Simulation summary

Crystal & Symmetry & Case & Theory & Remark & Result \\
\hline
Sc2S2Se & Immm & +4.5% shear strain between [001] and [100] & PET-MAD-S 1.6 (machine-learned potential) & - & total energy per atom referenced to zero strain 6.338 meV/atom; τ 1.983 GPa \\
Ca2Au4Zn3Ga & P-4m2 & -3% uniaxial strain along [110] & PBEsol & - & total energy per atom referenced to zero strain 2.924 meV/atom; σ_uniaxial (tensile > 0) -1.853 GPa \\
Pt8Sn & I4/mmm, No. 139 & +1.6% (110) biaxial strain, out-of-plane dimension fixed & PET-OMat-S (machine-learned potential) & - & total energy per atom referenced to zero strain 10.71 meV/atom; mean in-plane stress σ_∥ (positive = tensile) 6.404 GPa \\
TiGeSe & P4/nmm, No. 129 & +1% strain along [100], no Poisson relaxation & BEEF-vdW & - & total energy per atom referenced to zero strain 0.962 meV/atom; σ_uniaxial (tensile > 0) 1.895 GPa \\
Nb2Re2S7Te & Pm, No. 6 & +0.5% strain applied along the [010] axis & MACE-MPA-0+D3(BJ) (machine-learned potential) & - & total energy per atom referenced to zero strain 0.153 meV/atom; σ_uniaxial (tensile > 0) 0.504 GPa \\
beta-O & - & -2% biaxial strain parallel to (0001) & SevenNet-0+D3(BJ) (machine-learned potential) & doubtful: it relaxed to a cell whose proportions differ from the given one's by over 8% & total energy per atom referenced to zero strain 1.350 meV/atom; mean in-plane stress σ_∥ (positive = tensile) -0.564 GPa \\
C32H16B2Co2O8 & P-1 & +2.4% uniaxial strain along [100] & rVV10 & - & total energy per atom referenced to zero strain 0.125 meV/atom; σ_uniaxial (tensile > 0) 0.205 GPa \\
TiO & P-62m, No. 189 & +1.5% biaxial strain parallel to (0001) & r²SCAN & doubtful & total energy per atom referenced to zero strain 6.626 meV/atom \\
Ba3CaSn2O9 & P-3m1, No. 164 & -1% biaxial strain parallel to (10-10) & MACE-MPA-0 (machine-learned potential) & - & total energy per atom referenced to zero strain 1.662 meV/atom; mean in-plane stress σ_∥ (positive = tensile) -1.699 GPa \\
In2GaAlP4 & R3m, No. 160 & -1.6% biaxial strain parallel to (0001) & PET-OMAD-S (machine-learned potential) & - & total energy per atom referenced to zero strain 5.567 meV/atom; mean in-plane stress σ_∥ (positive = tensile) -2.486 GPa \\
anatase TiO2 & - & +2% biaxial strain parallel to (001) & PET-OMat-S (machine-learned potential) & - & total energy per atom referenced to zero strain 8.163 meV/atom; mean in-plane stress σ_∥ (positive = tensile) 5.397 GPa \\
Mg6Pd2AlGa & Pmm2, No. 25 & +0.5% strain applied along the [010] axis & HSE06 & doubtful & total energy per atom referenced to zero strain 0.079 meV/atom \\
Fe5CoNi & Cm, No. 8 & -3% biaxial strain parallel to (100) & MEAM (force field) & - & total energy per atom referenced to zero strain 9.758 meV/atom; mean in-plane stress σ_∥ (positive = tensile) -2.700 GPa \\
KAu2P & I-42d, No. 122 & -1.5% biaxial strain parallel to (001) & TPSS & doubtful & total energy per atom referenced to zero strain 1.159 meV/atom; mean in-plane stress σ_∥ (positive = tensile) -0.390 GPa \\
BeCaO2 & I-42d, No. 122 & +1.5% (001) biaxial strain, out-of-plane dimension fixed & vdW-DF3-opt1 & - & total energy per atom referenced to zero strain 5.268 meV/atom; mean in-plane stress σ_∥ (positive = tensile) 5.758 GPa \\
CdHg3S2Te2 & R3m & -1% uniaxial strain along [1-100] & MS-PBEl & - & total energy per atom referenced to zero strain 0.330 meV/atom; σ_uniaxial (tensile > 0) -0.355 GPa \\
Cr2Ir & Cmcm, No. 63 & +3% (001) biaxial strain, out-of-plane dimension fixed & r²SCAN & doubtful & total energy per atom referenced to zero strain 38.80 meV/atom \\
TaMo3 & Immm, No. 71 & -1% strain applied along the [001] axis & PET-OMAD-S (machine-learned potential) & - & total energy per atom referenced to zero strain 1.094 meV/atom; σ_uniaxial (tensile > 0) -2.168 GPa \\
K5AgO2Se & P4/mmm & -1% uniaxial strain along [001] & r²SCAN & - & total energy per atom referenced to zero strain 0.489 meV/atom; σ_uniaxial (tensile > 0) -0.578 GPa \\
PtBiSe & Pmn2_1, No. 31 & sheared by +1.5% between the [001] and [100] axes & PET-MAD-S 1.6 (machine-learned potential) & - & total energy per atom referenced to zero strain 0.415 meV/atom; τ 0.378 GPa \\
Pb7S3SeTe3 & R3m & -4.5% biaxial strain in the (10-10) plane, other dimensions held & SevenNet-0 (machine-learned potential) & - & total energy per atom referenced to zero strain 42.70 meV/atom; mean in-plane stress σ_∥ (positive = tensile) -5.497 GPa \\
Pt5Pd2Zn & I4/mmm, No. 139 & +2.4% biaxial strain parallel to (100) & r²SCAN & doubtful & total energy per atom referenced to zero strain 10.11 meV/atom \\
NaAuC2 & P4/mmm & +1% biaxial strain in the (001) plane & r²SCAN & - & total energy per atom referenced to zero strain 0.624 meV/atom; mean in-plane stress σ_∥ (positive = tensile) 0.543 GPa \\
MoRuIrO6 & P3m1, No. 156 & -3.6% (0001) biaxial strain, out-of-plane dimension fixed & PET-OMat-S (machine-learned potential) & - & total energy per atom referenced to zero strain 53.22 meV/atom; mean in-plane stress σ_∥ (positive = tensile) -26.30 GPa \\